Calculated properties

formula	case	method	product-state bond length of the newly formed Si–Ge bond [Å]	product-state bond length of the newly formed Si–H bond [Å]
Ge(111) surface covered with adsorbed hydrogen	reaction SiCl2(g) + H* → SiHCl2* (insertion in a surface bond) at a surface Ge atom, 1.25 nm² cell	r2SCAN+rVV10	2.39	1.48